Simulation summary

Compound & Case & Theory & Remark & Lowest principal static permittivity & Middle principal static permittivity & Highest principal static permittivity \\
\hline
NaCl-type MgO with 4 Cd substituted for Mg per 16 formula units & single quasirandom supercell, lattice fixed at its zero-stress parameters, P1 symmetry, a ≤ b ≤ c in pseudocubic notation, single-domain state at 0 K & r2SCAN+rVV10 with PBEsol's Born charges and ε∞ & this method missed its lab check; r2SCAN+rVV10 misses the rise in permittivity seen in real (Be,Mg)O films & 13.5 & 14.8 & 15.4 \\
perovskite PbTiO3 with 4 Ti replaced by Zr in a supercell of 8 formula units & one SQS realization, stress-free, space group Cc, pseudocubic lattice axes a ≤ b ≤ c, monodomain at 0 K, mechanically clamped & GGA-PBEsol & the same calculation in r2SCAN+rVV10 missed its lab check; the cell is polar, so this may be a frozen ferroelectric's response & 39.2 & 105 & 152 \\
perovskite SrHfO3 with 6 Hf replaced by Sn in a supercell of 8 formula units & single-domain crystal at 0 K modeled by one zero-stress SQS, strain held fixed, space group P-1, pseudocubic lattice constants a ≤ b ≤ c & GGA-PBEsol & the same calculation in r2SCAN+rVV10 missed its lab check & 17.8 & 19.7 & 20.1 \\
superlattice of alternating rutile TiO2 and ZrO2 layers in the (101) orientation & alternating 2 and 2 cation planes, relaxed to zero stress, space group P21/c, ideal rutile axes, single-domain response at constant strain and 0 K & r2SCAN+rVV10 with PBEsol's Born charges and ε∞ & this method missed its lab check; undoped rutile TiO2 comes out much too soft & 49.5 & 63.4 & 99.4 \\
SrTiO3–CaTiO3 perovskite superlattice with (001) orientation & 1 and 3 cation planes in turn, stress-free, space group Pmc21, pseudocubic axes a ≤ b, single domain at 0 K and fixed strain & GGA-PBEsol & the same calculation in r2SCAN+rVV10 missed its lab check; a very soft mode makes the permittivity uncertain normal to the layers; functionals disagree over twofold along one direction; omits the quantum motion that keeps real SrTiO3 non-polar & 159 & 267 & 510 \\
perovskite-phase SrZrO3 with 1 zinc and 2 tantalum co-substituted for zirconium in every 8 formula units & lowest-energy arrangement found, stress-free relaxation, SG P-1, pseudocubic axes chosen so a ≤ b ≤ c, single domain at 0 K with strain fixed & LDA & the same calculation in r2SCAN+rVV10 missed its lab check & 32.1 & 34.5 & 45.6 \\
(La, Ga) co-substituted perovskite BaTiO3 (2 La on Ba sites and 2 Ga on Ti sites per 8 formula units) & single special quasi-random structure, zero-stress relaxed, space group Cm (No. 8), pseudocubic axes with a ≤ b ≤ c, monodomain, 0 K, constant-strain conditions & LDA & the same calculation in r2SCAN+rVV10 missed its lab check; the cell is polar, so this may be a frozen ferroelectric's response & 88.0 & 103 & 391 \\
BaTiO3–BaSnO3 perovskite superlattice with (001) orientation & 2 and 2 cation planes in turn, stress-free, space group Amm2, pseudocubic axes a ≤ b, single domain at 0 K and fixed strain & LDA & the same calculation in r2SCAN+rVV10 missed its lab check; its symmetry isn't settled & 22.8 & 30.3 & 30.5 \\
SrTiO3–SrZrO3 perovskite superlattice with (110) orientation & 2:2 layering, zero stress, Pc, pc axes labelled a ≤ b, monodomain at 0 K, strain held fixed & GGA-PBEsol & the same calculation in r2SCAN+rVV10 missed its lab check; the cell is polar, so this may be a frozen ferroelectric's response; omits the quantum motion that keeps real SrTiO3 non-polar & 31.7 & 68.0 & 82.9 \\
rutile TiO2 with 2 Sc_Ti and 1 V_O per 24-f.u. cell & most stable of the configurations considered, sp. gr. P1, a ≤ b (ideal rutile axes), single domain at 0 K, cell fixed at its stress-free shape and volume & r2SCAN+rVV10 with PBEsol's Born charges and ε∞ & this method missed its lab check; the cell is polar, so this may be a frozen ferroelectric's response; undoped rutile TiO2 comes out much too soft & 119 & 226 & 354 \\
(Bi, Sc) co-substituted perovskite SrTiO3 (1 Bi on Sr sites and 1 Sc on Ti sites per 8 formula units) & one quasi-random cell, stress-free, space group R3, pseudocubic axes a ≤ b ≤ c, single domain at 0 K and fixed strain & LDA & the same calculation in r2SCAN+rVV10 missed its lab check; the cell is polar, so this may be a frozen ferroelectric's response; omits the quantum motion that keeps real SrTiO3 non-polar & 52.3 & 79.6 & 79.6 \\
perovskite BaTiO3 with 2 Sr for Ba and 2 Zr for Ti in 8 formula units & one quasi-random cell, stress-free, space group Cm, pseudocubic axes a ≤ b ≤ c, single domain at 0 K and fixed strain & GGA-PBEsol & the same calculation in r2SCAN+rVV10 missed its lab check; the cell is polar, so this may be a frozen ferroelectric's response & 30.2 & 60.6 & 60.7 \\